Al3PAs2 (space group I-4m2) was studied in optB88-vdW, where its volume equals 23 Å³/atom.

ordered W0.375Mo0.625 (space group Cmm2) (+2.4% uniaxial strain parallel to [100]) was studied in EAM (force field), where its volume equals 16 Å³/atom.

Within PET-MAD-S 1.6 (machine-learned potential), Ga6N2As3Sb (space group P3m1) (remark: without LO-TO splitting) is found to have a highest-frequency Γ mode without LO–TO splitting of 616 cm-1.

ordered LiAl0.25Ga0.75O2 (space group P1) (biaxially strained by -2.4% in the (001) plane) was studied in DFT (r2SCAN), where its lattice constant a equals 4.860 Å, its lattice parameter b equals 5.239 Å, its c equals 6.475 Å, its density equals 3.947 g/cc, its average nearest-neighbor distance equals 1.842 Å and its minimum distance from Al to its nearest neighbors equals 1.756 Å.

Within r²SCAN+D4, ordered Mg0.25Cd0.5Zn0.25S (space group Pm) is found to have a polycrystalline transverse sound velocity of 2.257 km/s and a ΘD (elastic) of 266.2 K.

Al2Hf2O7 (space group C2/m) was studied in DFT (PBEsol), where its reciprocal of the direction-averaged inverse hole effective mass equals 1.611 m_e.

Within DFT (PBEsol), Ta6AsP5 (space group P-62m) (+1% uniaxial strain parallel to [0001]) is found to have a volume of 16 Å³/atom.

LiCaSn (space group P6_3/mmc) was studied in WC (remark: doubtful), where its mean density of states in a window of roughly ±0.2 eV centred on EF equals 0.578 states/eV per atom.